ZnO:Li,Sc (4.17 and 4.17 cat%, respectively), layered hexagonal structure with the layers fixed flat, zero pressure, one Zn44Li2Sc2O48 SQS by r2SCAN (remark: not checked against measurements) → lattice constant a 3.424 Å, lattice constant c 4.467 Å
GaN:Mg,Sn (16.7 and 16.7 cat%, respectively), layered hexagonal structure with the layers fixed flat, zero pressure, one Ga32Mg8Sn8N48 SQS by r²SCAN+rVV10 (remark: not checked against measurements) → lattice constant a 3.410 Å, lattice constant c 4.649 Å
Li/Nb co-doped zinc-blende GaN (16.7% Li and 16.7% Nb, as fractions of cation sites), zero pressure, one Ga32Li8Nb8N48 SQS by r²SCAN+rVV10 (remark: not checked against measurements) → lattice constant a 4.556 Å
rock-salt ZnO with 4.17% Si substitution and 4.17% compensating cation vacancies (both per cation site), zero pressure, one Zn44Si2O48 SQS by r2SCAN (remark: not checked against measurements) → lattice constant a 4.251 Å
rock salt Al0.75Sc0.25N with Zn on 4.17% of the cation sites and Zr on 4.17% of the cation sites, stress-free, one quasi-random Al32Sc12Zr2Zn2N48 cell by r2SCAN (remark: not checked against measurements) → lattice constant a 4.217 Å
layered hexagonal ZnO alloyed with Be (8.33% of the cation sublattice), flat layers imposed, -1% biaxial strain relative to the wurtzite phase's (0001) plane, one Zn44Be4O48 SQS cell by r2SCAN (remark: not checked against measurements) → lattice constant a 3.156 Å, lattice constant c 5.141 Å
rock salt AlN with Be on 12.5% of the cation sites and Hf on 12.5% of the cation sites, stress-free, one quasi-random Al36Be6Hf6N48 cell by PBEsol (remark: not checked against measurements) → lattice constant a 4.125 Å
rutile TiO2 with 1 Sr for Ti and 1 O vacancy in 12 formula units, lowest arrangement found, stress-free, space group P1, the ideal rutile cell's axes a ≤ b by r²SCAN+rVV10 (remark: not checked against measurements; the rutile cell is probably only metastable; the rutile cell is partly reconstructed; the rutile cell can't hold a distortion that may lower it) → lattice constant a 4.566 Å, lattice constant b 4.693 Å, lattice constant c 2.991 Å, volume per formula unit 32.03 Å³, largest deviation of a cell angle from 90° 1.5 degrees